Calculations on R-3m RbPrSe2(10-14) on Pnnm RuSb2(110) with r2SCAN+rVV10 with HSE06 band edges (remark: 4f levels left out) yield a VBM of the film relative to the substrate of -1.11 eV and a CBM of the film relative to the substrate of 0.88 eV.
Calculations on O-terminated PtCoO$_{2}$(0001) covered by Ni(111) with r2SCAN+rVV10 yield a work of separation of 3.30 J/m^2, a work of adhesion (capped at twice the metal surface energy) of 3.30 J/m^2, a wetting angle θ of 70 deg and a separation between the metal and substrate slabs of 1.84 angstrom.